Simulation summary

At the r²SCAN+rVV10 level, Mo2O11V2 [R-3m, #166] shows an exfoliation energy of 38.0 meV/Å², an exfoliation energy of 64 meV/atom, a single-layer ionization energy (IE) of 8.96 eV, a monolayer electron affinity of 7.87 eV and a geometric thickness of one layer (without vdW radii) of 8.84 Å.

According to r²SCAN with HSE06 band edges, V(O) in wolframite-type NbO4Sc (Wyckoff site 4g, x = 0.28, y = 0.39, z = 0.06) (remark: further charges may be stable) has a no. of unpaired electrons for defect charge +2 of 0.00, a no. of unpaired electrons for defect charge +1 of 1 and a no. of unpaired electrons for defect charge 0 of 0.00.

At the r2SCAN meta-GGA level, the (10-10) surface of Ta2AlC MAX phase [P63/mmc] (ending in Ta2Al over Ta2Al and, on the other side, ending in 2 C over Ta2Al) shows an average surface energy of 3.01 J/m2 and an azimuthally averaged mean surface stress (tensile > 0) of 1.7 N/m.

According to HSE06 hybrid DFT, Sb on Ge's site in ilmenite-type MgGeO3 [R-3] (remark: further charges may be stable) has a transition level (+/−) above E_v of 5.13 eV and a transition level (+/−) below E_c of 0.81 eV.